DFT results

formula; symmetry; system; method; remark; result
WF6 on an initially clean (10-10) surface of AlN; -; coverage 1.08 per nm², reacted: split into WF4 (on Al and N) and 2 × F (on Al), 2 W-F bonds opened; RPBE-D3//r2SCAN+rVV10; "not checked against measurements; other products may be lower"; reactive adsorption energy E_ads vs. gas-phase adsorbate (more negative = stronger binding) -6.15 eV
quartz (SiO2); P3221; -; RPBE//rev-vdW-DF2; not checked against measurements; enthalpy of formation at 298 K from solid Si and O2 gas at 1 bar (harmonic approximation) -2.575 eV/atom
Cl-covered Cu(110) at a coverage of 5.6 Cl atoms/nm², starting from the clean surface; -; reaction HCl(g) → Cl(surface) + 1/2 H2(g), 0.72 nm² surface cell; rev-vdW-DF2//r2SCAN+rVV10; r2SCAN+rVV10 missed its lab check; cumulative average reaction energy up to this coverage, starting from zero -1.36 eV
the reaction MoO(acac)* → MoO* + acac* on Mo(110); -; acac: acetylacetonate; r2SCAN+rVV10//rev-vdW-DF2; this method puts whole depositions too far uphill; reaction energy E_rxn, non-interacting separate adsorbates 0.58 eV
bare W(110); -; "reaction Mo(NtBu)2(NMe2)2 → Mo(NtBu)2(NMe2)* + NMe2* (Mo(NtBu)2(NMe2)2 = bis(tert-butylimido)bis(dimethylamido)molybdenum) at a full inhibitor layer of acetic acid (bound by AcOH → C2H3O2* + ½ H2; 7.4 per nm²), 1.48 nm² cell, gas at 10 Pa"; transition-state theory on rev-vdW-DF2//r2SCAN+rVV10; "not checked against measurements; from a constrained structure, not a true saddle; the inhibitors move aside, over an unknown barrier; with estimated vibrations"; "Arrhenius activation energy at 250 °C, relative to the adsorbed state 7.44 eV; log k (base 10, k in s⁻¹) for the surface reaction from the adsorbed state at 250 °C -62.4; log10 of the reaction probability per impingement at T = 250 °C -77.7"
oxidative addition reaction Pt(CH3)2(CO)2 + NH3 → PtH(CH3)2(NH2)(CO)2 in the gas phase; -; -; PBE0-D3(BJ)//ωB97X-D3(BJ); the same calculation in ωB97M-V missed its lab check on transition metals' reaction enthalpies; ΔHr(T = 298 K) 161.8 kJ/mol
otherwise clean Si0.75Ge0.25(001)-(2×1) coherently strained to Si (−1.0% strain); -; reaction Cl* + H* → HCl(g) (recombinative desorption) at the two atoms of one dimer (Ge-Cl and Ge-H), 2.36 nm² surface cell; rev-vdW-DF2//r2SCAN+rVV10; "not checked against measurements; one random arrangement of the alloy"; "energy change of reaction, final state = separated products 1.61 eV; pre-desorption reaction energy (to adsorbed products) 1.34 eV; energy of desorption of the gaseous product 0.27 eV"
amorphous In-Zn-O with In:Zn = 5:1; -; "O atom (of a hydroxyl; neighbours In at 2.19 Å (which has 6 O), Zn at 2.24 Å (4 O), In at 2.27 Å (6 O); H at 0.991 Å; 0.99 Å from the defect) at interstitial H (charge -1; as a hydroxyl; nearest metals Zn at 2.1 Å, In at 2.5 Å, In at 2.5 Å, In at 2.6 Å and In at 3.2 Å)"; LAK on r2SCAN geometries; "such values missed their lab check; a learned potential made the glass; it may ionize in a larger cell; metals trap two of the electrons, and in HSE06 such forms are almost never as stable as charge +1"; "¹⁷O NMR quadrupolar coupling parameter C_Q -5.11 MHz; EFG asymmetry parameter η 0.58"
Σ3 (110)//(114) asymmetric [1-10] tilt boundary of a rock-salt TiN bicrystal; -; -; r2SCAN meta-GGA; -; largest interstitial void radius, measured to the nearest nucleus 2.01 Å
amorphous Al2O3 with 7.2 OH per 100 Å² of surface; -; "MoO2Br2 adsorbed on a full inhibitor layer of bis(dimethylamino)dimethylsilane (bound by SiMe2(NMe2)2 + H* → SiC4H12N* + C2H7N; 1.8 per nm²), 1.11 nm² supercell"; r2SCAN+rVV10; "not checked against measurements; includes a rearrangement of the surface; one patch of a glass that a learned potential made; the slab has a lower form"; energy of molecular adsorption, with negative values meaning bound -1.31 eV
Sc-terminated ScSi(010) slab with F substituted at one Sc site 4.8 Å below the surface; -; axes c < a < b, F relaxes off the site; rev-vdW-DF2; this method missed its lab check on pure metals; E_f(F_Sc) vs. HF(g) − 0.5 H2(g) and solid Sc 2.37 eV
amorphous phase of InGaZnO4 (270 K/ps quench); -; "Zn atom (bonded to 4 O; 3.87 Å from the defect) at an O vacancy holding one H (charge +1; as H on metal; the missing O was bonded to 2 In and 2 Ga; nearest metals Ga at 1.9 Å, In at 2.2 Å, Ga at 2.6 Å, In at 2.8 Å and In at 3.5 Å)"; HSE06 on r2SCAN geometries; "such values missed their lab check; a learned potential made the glass"; ⁶⁷Zn quadrupole coupling constant (C_Q) 17.2 MHz